Computed values

At the r2SCAN with semicore states level, an In atom (bonded to 6 O at 2.14 to 2.37 Å) in non-crystalline In–Ga–Zn oxide with [In]:[Ga]:[Zn] = 2:1:2 (defect-free, melt-quenched sample 4) (remark: such values missed their lab check, which had only other elements; a learned potential made the glass) shows an indium-115 quadrupolar coupling C_Q of 172 MHz. According to optB86b-vdW on r2SCAN geometries, germanium diffusing by the vacancy mechanism in cubic AlRu [Pm-3m] (Al sublattice, paired with V_Al, rich limits at the elemental references or the onset of spontaneous vacancy formation, other compounds not considered) (remark: the same calculation in r2SCAN missed its lab check; a structure wasn't relaxed in its final electronic state; an upper bound; the vacancy wasn't relaxed in its final electronic state; diffusion in real samples may be far faster) has a Q with thermal equilibrium vacancies (Ru-rich limit) of 5.33 eV and a Q with thermal equilibrium vacancies (Al-rich limit) of 6.58 eV. According to a collision-limit estimate on PBE0-D3(BJ), the gas-phase reaction SiF3Br → SiF3 + Br (remark: not checked against measurements) has an upper-limit estimate of log10(k∞ / s⁻¹) at T = 200 °C of -27.5, an upper-limit estimate of log10(k∞ / s⁻¹) at T = 300 °C of -19.8 and an upper-limit estimate of log10(k∞ / s⁻¹) at T = 400 °C of -14.4. At the r2SCAN-D4//ωB97X-D3(BJ) level, the reactant complex of the gas-phase reaction Hf(CH3O)3Cp + SiF(OH)(OSiH3)2 → Hf(OSiF(OSiH3)2)(CH3O)2Cp + CH3OH (singlet; second reactant: a molecular model of a silanol beside a fluoride; surface modeled: silica) (remark: not checked against measurements) shows a H(298 K) − ΣH(free reactants, 298 K) of -55.8 kJ mol⁻¹. According to LDA on r2SCAN+rVV10 geometries, a freestanding ZrO2 membrane with (110) faces and 8 cation layers, derived from the polar oIII polymorph (Pca2_1) (polar along c, each face carrying 3 NH in place of 3 O per 37 Å²) (remark: not checked against measurements; sensitive to the arrangement of H) has an absolute vacuum-level difference between the two surfaces of 0.38 eV. According to r2SCAN-D4//ωB97X-D3(BJ), the gas-phase dissociation AsHCl2 → AsCl2 + H (remark: not checked against measurements) has a bond dissociation energy (BDE) at 0 K of 2.66 eV. According to r²SCAN, N segregant at the Ta-terminated Mo(110)/WC-type TaN(0001) coincidence interface (most energetically favourable site, 1 impurity atom per 1.05 nm², cell matching 15:14, misorientation 0.4°, strain on TaN 1.4%/-0.7%) (remark: an idealized interface, with no sites tried inside the TaN) has a shortest N–Mo interatomic distance involving the solute of 2.06 Å, a shortest N–Ta interatomic distance involving the solute of 2.09 Å, a Bader charge of solute N of -1.73 e and an atomic volume of the N solute (Voronoi) of 9.6 Å^3. According to a mean-field microkinetic model on r2SCAN+rVV10//rev-vdW-DF2 (worse than guessing on published processes), the thermal ALD cycle Rh(CH2CHCH2)3 / purge / HCOOH / purge for Rh on Rh(211) (doses: 10 Pa for 2 s then 100 Pa for 10 s, with 5 s purges) (remark: this model missed its lab check; every site acts as a step edge in the model; the precursor already loosens a ligand as it lands; the model has no sink for the precursor's carbon, so any that stays limits growth; the slab's lower magnetic state isn't used; self-limited growth, with solid C favoured) has a net growth per cycle (GPC) of Rh at 300 °C of 1.4 atoms/nm². According to rev-vdW-DF2//r2SCAN+rVV10, the reaction Hf(NMe2)4 → C8H23HfN4* + H* (by C-H scission; Hf(NMe2)4 = tetrakis(dimethylamido)hafnium) at a full inhibitor layer of acetic acid (bound by AcOH → C2H3O* + O* + ½ H2; 3.9 per nm²) on pristine Mo(110) (1.54 nm² surface unit cell) (remark: not checked against measurements; a product has no bond to the surface, and might desorb) has an energy of the adsorbed products relative to the separated reactants of -0.18 eV. At the ωB97M-V//ωB97X-D3(BJ) level, the gas-phase dissociative ionization e⁻ + Fe(C2Me2)(CO)3 → Fe(CO)3⁺ + MeC≡CMe + 2 e⁻ (C2Me2: 2-butyne) (remark: not checked against measurements; far from the other functionals) shows a thermodynamic threshold (T = 0 K) of 8.25 eV. According to PBE0-D3(BJ), the gas-phase reaction Ti(NMe2)3 → Ti(NMe2)2 + NMe2 has an interatomic distance from titanium to the nitrogen atom of the leaving ligand in the reactant of 1.913 Å, a Wiberg-Mayer bond order to the leaving group (total) of 0.94, a relaxed force constant of the dissociating bond of 293 N/m, a Bader charge of the leaving ligand in the reactant of -0.58 e and an electronic dissociation energy to unrelaxed fragments of 355 kJ mol⁻¹. According to r2SCAN+rVV10, rocksalt MgO with 2 Mg replaced by Sr in a supercell of 16 formula units (one quasi-random cell, stress-free, space group Fmmm) (remark: not checked against measurements) has a calculated energy band gap of 4.91 eV. At the HSE06 (partly with r2SCAN force constants) + T-matrix and Boltzmann transport level, the sodium interstitial in c-BP (defects of charge +1 at 1 × 10²⁰ cm⁻³, no scattering by free electrons or holes) (remark: the same calculation in r2SCAN missed its lab check on dopants that give free carriers) shows an average phonon-defect scattering rate at 1.5 THz of 0.048 ns⁻¹, an average phonon-defect scattering rate at 2 THz of 0.16 ns⁻¹, an average phonon-defect scattering rate at 3 THz of 0.87 ns⁻¹, an average phonon-defect scattering rate at 4 THz of 3.2 ns⁻¹, an average phonon-defect scattering rate at 6 THz of 28 ns⁻¹ and an average phonon-defect scattering rate at 8 THz of 97 ns⁻¹. At the r²SCAN level, a Si dangling bond back-bonded to three N atoms near the interface of Si3N4 on the polar faces of GaN (5.1 Å into the amorphous Si3N4 from interface 2, the N face, (000-1), of GaN against Si3N4, total charge 0, reaction: Si• + H2 → Si-H + H) (remark: one path at one site in one model; not checked against measurements) shows an Ea (forward) of 0.40 eV, a backward barrier of 0.12 eV and a reaction energy, ΔE of 0.28 eV. At the r²SCAN level, an O atom (neighbours Ga at 1.77 Å (which has 4 O), Ga at 1.79 Å (5 O)) in amorphous GaZnO_x (Ga/Zn = 5/1) (defect-free, melt-quenched sample 1) (remark: not checked against measurements; a learned potential made the glass) shows an initial-state O 1s core-level shift (CLS) from the mean O binding energy in the defect-free film of -1.07 eV. According to PBE0-D3(BJ)//ωB97X-D3(BJ), the gas-phase dissociative ionization e⁻ + IrCp(PH3) → IrCp⁺ + PH3 + 2 e⁻ (remark: not checked against measurements) has a thermodynamic threshold (T = 0 K) of 8.90 eV.